DFT results

Q: What does r²SCAN with HSE06's shift give for amorphous Si76Na24 oxide (remark: a learned potential made the glass)?
A: The calculated Tauc bandgap E_g is 6.44 eV and the n at 633 nm is 1.492.

Task: estimate the DFT (r2SCAN) result for a-SiB0.259C0.241N0.224 (ρ = 2.537 g/cm³) (remark: a learned potential made the glass).
Answer: static dielectric constant 17.0

Q: What does DFT (r2SCAN) give for a-HZO (Hf:Zr = 78:22) (remark: a learned potential made the glass)?
A: The static dielectric constant is 20.9.

Q: What does DFT (r2SCAN) give for a-Al-Si-Ba-Sr-O (cation ratio Al:Si:Ba:Sr = 71:16:8:5) (remark: a learned potential made the glass)?
A: The static dielectric constant is 8.28.

Q: What does DFT (r2SCAN) give for amorphous In45Sn36Zn19 oxide (remark: a learned potential made the glass)?
A: The static dielectric constant is 14.5.

Q: What does DFT (r2SCAN) give for amorphous germanium-arsenic-selenium (16 at.% Ge, 50 at.% As and 34 at.% Se) (remark: a learned potential made the glass)?
A: The static dielectric constant is 12.8.

Q: What does DFT (r2SCAN) give for cobalt-boron metallic glass (82 at.% Co and 18 at.% B) (remark: a learned potential made the glass)?
A: The ρ is 8.416 g/cm3, the mean coordination is 12.3, the average bond length d_avg is 2.413 Å and the per-atom formation energy is 0.0540 eV/atom.

Q: What does r²SCAN+D3 give for amorphous arsenic-selenium (37 at.% As and 63 at.% Se) (remark: a learned potential made the glass)?
A: The ΔE_form is -0.0164 eV/atom.

Q: What does DFT (r2SCAN) give for a-Hf-Si-Ti-Ba-O (cation ratio Hf:Si:Ti:Ba = 60:21:10:9) (remark: a learned potential made the glass)?
A: The static dielectric constant is 13.7.

Q: What does DFT (r2SCAN) give for amorphous P-doped SiO2 (14 cation % P) (remark: a learned potential made the glass)?
A: The static dielectric constant is 3.93.

Q: What does r²SCAN with HSE06's shift give for a-Si-B-Al-Zn-O (cation ratio Si:B:Al:Zn = 64:24:7:5) (remark: a learned potential made the glass)?
A: The calculated Tauc bandgap E_g is 6.88 eV and the n at 633 nm is 1.479.

Q: What does r²SCAN with HSE06's shift give for a-Hf-Nb-O (cation ratio Hf:Nb = 55:45) (remark: a learned potential made the glass)?
A: The calculated Tauc bandgap E_g is 4.26 eV and the n at 633 nm is 2.160.

Task: estimate the DFT (r2SCAN) result for amorphous germanium-tellurium-selenium (35 at.% Ge, 49 at.% Te and 16 at.% Se) (remark: a learned potential made the glass).
Answer: static dielectric constant 22.7

Task: estimate the r²SCAN+rVV10 result for amorphous Si47B27Al26 oxide (remark: a learned potential made the glass).
Answer: ρ 2.224 g/cm3, modulus of elasticity in tension 60.1 GPa, average cation CN 3.77, average bond length d_avg 1.604 Å and per-atom formation energy -2.89 eV/atom

Task: estimate the r²SCAN with HSE06's shift result for a-Hf-Ba-Zr-O (cation ratio Hf:Ba:Zr = 46:32:22) (remark: a learned potential made the glass).
Answer: calculated Tauc bandgap E_g 5.31 eV and n at 633 nm 1.982

Q: What does r²SCAN+rVV10 give for a-La-Zr-Y-Si-O (cation ratio La:Zr:Y:Si = 49:31:11:9) (remark: a learned potential made the glass)?
A: The ρ is 5.614 g/cm3, the modulus of elasticity in tension is 97.0 GPa, the average cation CN is 6.39, the average bond length d_avg is 2.308 Å and the per-atom formation energy is -3.68 eV/atom.

Q: What does r²SCAN with HSE06's shift give for a-HZO (Hf:Zr = 84:16) (remark: a learned potential made the glass)?
A: The calculated Tauc bandgap E_g is 5.30 eV and the n at 633 nm is 2.110.

Task: estimate the r²SCAN with HSE06's shift result for a-Al-Si-P-O (cation ratio Al:Si:P = 48:47:5) (remark: a learned potential made the glass).
Answer: calculated Tauc bandgap E_g 6.36 eV and n at 633 nm 1.519

Q: What does DFT (r2SCAN) give for iron-cobalt-phosphorus metallic glass (52 at.% Fe, 28 at.% Co and 20 at.% P) (remark: a learned potential made the glass)?
A: The ρ is 7.447 g/cm3, the mean coordination is 12.2, the average bond length d_avg is 2.536 Å and the per-atom formation energy is -0.132 eV/atom.

Task: estimate the r²SCAN with HSE06's shift result for a-Hf-Y-O (cation ratio Hf:Y = 60:40) (remark: a learned potential made the glass).
Answer: calculated Tauc bandgap E_g 5.50 eV and n at 633 nm 2.041

Q: What does r²SCAN with HSE06's shift give for a-Zr-La-Hf-O (cation ratio Zr:La:Hf = 57:35:8) (remark: a learned potential made the glass)?
A: The calculated Tauc bandgap E_g is 5.23 eV and the n at 633 nm is 2.117.

Q: What does r²SCAN+rVV10 give for a-(B0.6Al0.4)2O3 (remark: a learned potential made the glass)?
A: The ρ is 2.398 g/cm3, the modulus of elasticity in tension is 65.0 GPa, the average cation CN is 3.65, the average bond length d_avg is 1.588 Å and the per-atom formation energy is -2.77 eV/atom.

Q: What does DFT (r2SCAN) give for a-Hf-La-Al-O (cation ratio Hf:La:Al = 48:28:24) (remark: a learned potential made the glass)?
A: The static dielectric constant is 18.6.

Task: estimate the a learned potential result for amorphous arsenic-tellurium-selenium (59 at.% As, 7.8 at.% Te and 33.2 at.% Se).
Answer: ρ 4.490 g/cm3, number density 33.64 atoms/nm³ and mean coordination number ⟨r⟩ 2.607

Q: What does DFT (r2SCAN) give for amorphous Zn69In24W7 oxide (remark: a learned potential made the glass)?
A: The static dielectric constant is 14.9.

Task: estimate the r²SCAN+rVV10 result for amorphous Sb26Se74 (remark: a learned potential made the glass).
Answer: ρ 4.957 g/cm3, modulus of elasticity in tension 18.0 GPa and per-atom formation energy -0.0745 eV/atom

Task: estimate the r²SCAN+rVV10 result for a-La32.1Lu9.6O50.2N8.2 (remark: a learned potential made the glass).
Answer: ρ 6.734 g/cm3, modulus of elasticity in tension 80.6 GPa, average cation CN 5.78, average bond length d_avg 2.404 Å and per-atom formation energy -3.30 eV/atom

Q: What does r²SCAN with HSE06's shift give for a-Ti-W-Nb-O (cation ratio Ti:W:Nb = 66:22:12) (remark: a learned potential made the glass)?
A: The calculated Tauc bandgap E_g is 3.99 eV and the n at 633 nm is 2.274.

Q: What does DFT (r2SCAN) give for cobalt-aluminum-boron metallic glass (57 at.% Co, 17 at.% Al and 26 at.% B) (remark: a learned potential made the glass)?
A: The ρ is 6.960 g/cm3, the mean coordination is 12.0, the average bond length d_avg is 2.403 Å and the per-atom formation energy is -0.116 eV/atom.

Q: What does DFT (r2SCAN) give for a-(Ti0.91Si0.09)O2 (remark: a learned potential made the glass)?
A: The static dielectric constant is 29.8.

Q: What does DFT (r2SCAN) give for amorphous Zr64Y36 oxynitride with 8% N (remark: a learned potential made the glass)?
A: The static dielectric constant is 22.4.

Task: estimate the DFT (r2SCAN) result for amorphous Zr56La34Ti10 oxide (remark: a learned potential made the glass).
Answer: static dielectric constant 23.1